1. BaYNO in Pca21: PBEsol (remark: without LO-TO splitting) top optical phonon 574 cm⁻¹
2. SrYSb(001) slab in I4/mmm, 8.6 Å film: PBEsol surface energy 0.40 J/m²
3. Ca₂Pd₃Si in R3̄m: MACE-MPA-0 (machine-learned potential) shear modulus (Hill average) 41.68 GPa, Young's modulus (Hill average) 109.2 GPa, elastic constant C11 160.4 GPa, elastic constant C12 57.50 GPa, elastic constant C13 61.60 GPa, elastic constant C33 180.9 GPa
4. Sc₄RhInGa₂(112̄0) slab in R3̄m, 7.1 Å film: HSE06 calculated band gap 0.00 eV
5. SrCa₃MgIn₃ in R3m: mBEEF (remark: doubtful: it includes the strain energy of another functional's geometry) energy of mixing from Sr4MgIn3 and Ca4MgIn3 in the R-3m structure 5.579 meV/atom
6. ScZr4Se8 in R-3m, neutral Zr-on-Se antisite (4-fold site), 26-atom cell: HISS density of states within about 0.4 eV of the Fermi level 0.328 states/eV per atom
7. Nb₂MoGe₆ in C222: HSE06 (remark: doubtful: it includes the strain energy of another functional's geometry) energy of formation -0.31 eV per atom
8. Sc₂SbTe(110) slab in P4/mmm, 14.5 Å film: LDA work function 3.97 eV
9. Fe₆ZrGe₄ in R3̄m: PBEsol (remark: not the ground state) energy of formation -0.29 eV per atom
10. TiNb₁₁ in P2/m: PBEsol density of states within about 0.4 eV of the Fermi level 1.434 states/eV per atom
11. CaGe2O5 in Pbam, Sn substituting for Ca, 1 in 4: PBEsol (remark: doubtful) calculated widest gap near the Fermi level 1.229 eV
12. Ta₃Mo₄(0001) slab in R3̄m, 19.5 Å film: SCAN+rVV10 (remark: doubtful: it includes the strain energy of another functional's geometry) surface energy 3.87 J/m²
13. VIr₈Ni₂ in C2/m: r2SCAN energy of formation -0.16 eV per atom
14. TiCu₂Al in Fm3̄m, substitutional Nb on the Ti site (Nb_Ti), 1 in 8: PBEsol substitution energy 0.91 eV
15. ordered Ga₀.₂Al₀.₈N in Cm: HSE06 lattice constant a 10.30 Å, lattice constant b 3.107 Å, lattice constant c 7.606 Å
16. Ba₉LaAu₄Bi₂ in C2/m, far pair: r2SCAN (remark: doubtful) interaction energy of the pair (negative for attraction) -0.082 eV
17. CaPbTi₂O₆ in P4mm, neutral Pb-on-Ca antisite defect (Pb_Ca), 40-atom cell, from the pure elements: LDA (remark: doubtful: it includes the strain energy of another functional's geometry) defect formation energy 4.24 eV
18. InAl₃N₂As₂(112̄0) slab in P3m1, 3.6 Å film: LDA ionization potential 5.68 eV
19. In₈Ge₂Sb₄SeS in Amm2: BEEF-vdW (remark: doubtful: it includes the strain energy of another functional's geometry) energy of formation -0.13 eV per atom
20. ZrPd₃ in I4/mmm: r2SCAN lattice constant a 4.001 Å, lattice constant c 8.075 Å
21. AlBN2 in P-4m2, neutral N vacancy (next to 2 Al and 2 B), 32-atom cell: LMBJ (remark: doubtful) calculated widest gap near the Fermi level 1.995 eV
22. Pd₃Ag₁₃ in Amm2, substitutional Zn on the Pd site (Zn_Pd) (next to 11 Ag and 1 Pd), 1 in 6: r2SCAN+D3(BJ) substitution energy 0.27 eV
23. SrMgZn₂Si₂(112̄0) slab in P3̄m1, 6.3 Å film: PBEsol surface energy 0.94 J/m²
24. CaMg₄La₅(110) slab in P4/mmm, 8.3 Å film: r2SCAN mean distance to the nearest neighbour 3.398 Å, distance between the film's outermost nuclei 6.020 Å, shortest distance between two atoms 3.261 Å